Calculated properties

compound & space group & theory & remark & result \\
\hline
Ni5Pd3 & No. 123 & r²SCAN & - & density 10.30 g/cm³; energy above competing phases 57 meV/atom; cohesive energy 4.40 eV/atom; states at Fermi level 1.28 per eV per atom \\
Cs2TlInF6 & No. 12 & r²SCAN & - & density 5.51 g/cm³; energy above competing phases -10 meV/atom; cohesive energy 3.89 eV/atom \\
MgCr2Se4 & Fd-3m & r²SCAN & - & formation energy -1.0 eV per atom \\
YMoI4Br2 & No. 5 & r2SCAN+rVV10 & the magnetic order is undecided & lead of parallel spins over the best other order -8 meV per magnetic atom \\